First-principles data

* ZnIn$_2$Te$_4$(100)/Cu$_2$O(110) junction: r²SCAN+rVV10 with HSE06 band edges valence band discontinuity ΔE$_v$ (positive if higher in ZnIn$_2$Te$_4$) 0.562 eV, conduction band discontinuity ΔE$_c$ (positive if higher in ZnIn$_2$Te$_4$) 0.0565 eV
* Pd(111) on TiO2(101) (anatase structure): r²SCAN+rVV10 interfacial distance 1.99 Å
* ordered In$_{0.25}$Al$_{0.75}$Sb in P$\bar{4}$3m: HSE06 with spin-orbit coupling where it matters, at 300 K conduction-band DOS effective mass from HSE06 0.32 m_e
* Ti$_3$Se$_4$(10$\bar{1}$0) on ScAlN$_2$(110) [wurtzite (10-10)]: r²SCAN+rVV10 closest atomic contact across the interface 1.89 Å, interface dipole potential 1.34 eV
* ML SnO contacted by Co(0001): r²SCAN+rVV10 ideal work of separation (unrelaxed) 1.55 J/m2, interlayer distance 2.33 Å, work function Φ of the contact 5.01 eV, vacuum level (VL) shift due to the added sheet -1.23 eV
* 1L-WSeS/1L-W$_{0.5}$Mo$_{0.5}$Se$_2$: r²SCAN+rVV10 with HSE06 band edges conduction band discontinuity ΔE$_c$ (positive if higher in WSeS) -0.307 eV
* GeF$_2$(101) on hexagonal MoTe$_2$(0001): r²SCAN+rVV10 W$_{sep}$ 0.203 J/m2, closest atomic contact across the interface 3.37 Å, interface dipole potential 0.0685 eV
* Cr(110) deposited on LaScO$_3$(001): r²SCAN+rVV10 (remark: this method failed a lab check: a work of adhesion's change between two substrates) W$_{sep}$ 2.06 J/m2, effective work of adhesion min(W$_{sep}$, 2γ_metal) 2.06 J/m2, Young's contact angle 110 deg
* Pt(001) deposited on Ti-terminated PbTiO$_3$(100): r²SCAN+rVV10 interfacial distance 2.16 Å
* Sc$_2$S$_3$(001) on In$_4$Sn$_3$O$_{12}$(001): r²SCAN+rVV10 W$_{sep}$ 1.32 J/m2, closest atomic contact across the interface 1.95 Å, interface dipole potential 0.655 eV
* PbCl$_2$(001)/SiO$_2$(110) [I$\bar{4}$2d] junction: r²SCAN+rVV10 with HSE06 band edges valence band discontinuity ΔE$_v$ (positive if higher in PbCl$_2$) 1.82 eV, conduction band discontinuity ΔE$_c$ (positive if higher in PbCl$_2$) -1.75 eV
* P63/mmc Sr(10-11) on Cmcm SrSn(010): r²SCAN+rVV10 W$_{sep}$ 0.571 J/m2, closest atomic contact across the interface 3.44 Å, work function difference (Sr minus SrSn) 0.437 eV
* I41md NbP(001) on Pm-3m PbTiO3(110): r²SCAN+rVV10 with HSE06 band edges (remark: this method failed a lab check: a barrier's change between two metals on one substrate) Schottky barrier height for electrons 0.192 eV, Schottky barrier height for holes 2.51 eV
* AlAs/ZnSe heterojunction, strained to Ge (110): HSE06 with spin–orbit coupling (remark: this method failed a lab check: barrier for electrons) conduction band discontinuity ΔE$_c$ (positive if higher in ZnSe) -0.171 eV
* CsN$_3$(112)/InP(100) junction: r²SCAN+rVV10 with HSE06 band edges valence band discontinuity ΔE$_v$ (positive if higher in CsN$_3$) -2.37 eV, conduction band discontinuity ΔE$_c$ (positive if higher in CsN$_3$) 1.65 eV
* Bi$_2$O$_2$Se(112) on MgF$_2$(101), fit 2: r²SCAN+rVV10 W$_{sep}$ 0.289 J/m2, closest atomic contact across the interface 2.73 Å, interface dipole potential -0.230 eV
* Tl on AlAs(001): r2SCAN interface energy E$_{int}$ 0.814 J/m2
* As$_2$Te$_3$(001) on Li$_3$PO$_4$(100): r²SCAN+rVV10 W$_{sep}$ 0.252 J/m2, closest atomic contact across the interface 2.90 Å, interface dipole potential 0.212 eV
* C14 VBe$_2$: r2SCAN (remark: the magnetic order is undecided) net magnetization 0.00 μB per atom
* ML HfS$_2$ contacted by graphite: r²SCAN+rVV10 with HSE06 band edges (remark: this method failed a lab check: a barrier's change between two contacts, against spectra) Schottky barrier height for electrons 0.249 eV, Schottky barrier height for holes 1.80 eV
* 1L-WSTe/1L-MoSe$_2$: r²SCAN+rVV10 with HSE06 band edges conduction band discontinuity ΔE$_c$ (positive if higher in WSTe) 0.776 eV
* Sb(0001) deposited on YF$_3$(111): r²SCAN+rVV10 (remark: this method failed a lab check: a work of adhesion's change between two substrates) W$_{sep}$ 0.270 J/m2, effective work of adhesion min(W$_{sep}$, 2γ_metal) 0.273 J/m2, Young's contact angle 95.2 deg
* KCuO$_2$(010) on CaI$_2$(0001): r²SCAN+rVV10 W$_{sep}$ 0.137 J/m2, closest atomic contact across the interface 3.48 Å, interface dipole potential -0.253 eV
* ZrNI on In2Se3-up: r²SCAN+rVV10 (remark: unreliable, as it has next to no gap) interfacial binding energy (E$_b$) 14.2 meV/Å^2, interlayer distance 3.64 Å
* BaO(100)/KCl(100) junction: r²SCAN+rVV10 with HSE06 band edges valence band discontinuity ΔE$_v$ (positive if higher in BaO) 3.02 eV, conduction band discontinuity ΔE$_c$ (positive if higher in BaO) -0.343 eV
* Tb(0001) on top of Sc$_2$Si$_2$O$_7$(010), fit 2: r²SCAN+rVV10 with HSE06 band edges (remark: this method failed a lab check: a barrier's change between two metals on one substrate; 4f levels left out) Schottky barrier height for electrons 1.18 eV, Schottky barrier height for holes 5.21 eV
* Al(110) on La$_2$Zr$_2$O$_7$(110): r²SCAN+rVV10 (remark: this method failed a lab check: work of separation) W$_{sep}$ 1.02 J/m2
* TaB$_2$(10$\bar{1}$1) on PdSe$_2$(001): r²SCAN+rVV10 (remark: this method failed a lab check: work of separation) W$_{sep}$ 0.947 J/m2
* SiO$_2$(101) [P4$_1$2$_1$2]/hexagonal GaN(11$\bar{2}$0) junction, fit 2: r²SCAN+rVV10 with HSE06 band edges valence band discontinuity ΔE$_v$ (positive if higher in SiO$_2$) -1.96 eV, conduction band discontinuity ΔE$_c$ (positive if higher in SiO$_2$) 2.40 eV; vs lab value: the interface of GaN with SiO2: valence band offset = 2 eV (GaN's edge is the higher, plasma oxidation of Si, XPS), conduction band offset = 3.6 eV (SiO2's edge is the higher, MBE film, in situ XPS/UPS)
* C3 Nb1 Zr5 in C2/m: r2SCAN E$_{form}$ -0.64 eV/atom
* Fm-3m Co(111) on P63/mmc SrIn2P2(0001): r²SCAN+rVV10 (remark: this method failed a lab check: work of separation) W$_{sep}$ 2.84 J/m2
* Ca$_2$Al$_2$O$_5$(010)/YAlO$_3$(100) junction: r²SCAN+rVV10 with HSE06 band edges valence band discontinuity ΔE$_v$ (positive if higher in Ca$_2$Al$_2$O$_5$) 0.937 eV, conduction band discontinuity ΔE$_c$ (positive if higher in Ca$_2$Al$_2$O$_5$) -1.13 eV